First-principles data

compound; symmetry; functional; mass density ρ within the random phase approximation (RPA) [g cm⁻³]; experiment
2H-copper(I) aluminate; P6₃/mmc; derived from the RPA on the volume (on r²SCAN's orbitals); 5.029; CuAlO2 (rhombohedral, R-3m): density 5.104 g/cm³ (X-ray)
KSbS₂; C2/c; derived from the RPA on the volume (on r²SCAN's orbitals); 3.27; density 3.19 g/cm³ (direct density measurement)
YCuSi; P63/mmc; derived from the RPA on the volume (on r²SCAN's orbitals); 5.44; -
YAl₂Si₂; P3̄m1; derived from the RPA on the volume (on r²SCAN's orbitals); 3.30; -
low-pressure magnesium boronitride; -; derived from the RPA on the volume (on r²SCAN's orbitals); 2.41; density 2.39 g/cm³ (hexagonal, Mg3BN3(I), low-pressure phase)
AuGaO₂; P6₃/mmc; derived from the RPA on the volume (on r²SCAN's orbitals); 10.302; -
AlSbO₄·H₂O; P1̄; derived from the RPA on the volume (on r²SCAN's orbitals); 4.126; -
BaInAlTe₄; P4/nbm; derived from the RPA on the volume (on r²SCAN's orbitals); 5.09; -
AgIn₂Te₃I; P1; derived from the RPA on the volume (on r²SCAN's orbitals); 5.68; -
KLi₂(OH)₃; Cmcm; derived from the RPA on the volume (on r²SCAN's orbitals); 1.949; -
magnesium carbodiimide; R3̄m; derived from the RPA on the volume (on r²SCAN's orbitals); 2.459; -
orthorhombic beryllium silicon nitride; Pna2₁; derived from the RPA on the volume (on r²SCAN's orbitals); 3.232; density 3.24 g/cm³ (298 K, X-ray)
phenacite (beryllium orthosilicate); -; derived from the RPA on the volume (on r²SCAN's orbitals); 2.963; density 3 g/cm³ (phenakite, natural, approximate)
AgGaGeTe₄; I4̄; derived from the RPA on the volume (on r²SCAN's orbitals); 5.88; -